DFT results

AlGaO3 (R3c); LDA; Γ-point frequency of the computational cell's topmost phonon branch 730.4 cm⁻¹
ordered In0.5Ga0.5P0.5As0.5 (I2_12_12_1); r²SCAN; Γ-point frequency of the computational cell's topmost phonon branch 343.6 cm⁻¹; mixing enthalpy with respect to P-4m2 In2PAs and P-4m2 Ga2PAs 10.43 meV per atom
ordered AlSb0.5As0.5 (P-4m2); r²SCAN; Γ-point frequency of the computational cell's topmost phonon branch 375.0 cm⁻¹; mixing enthalpy with respect to F-43m AlAs and F-43m AlSb 39.75 meV per atom
ordered Zr0.75Ti0.25O2 (I-42m); PBEsol; Γ-point frequency of the computational cell's topmost phonon branch 728.2 cm⁻¹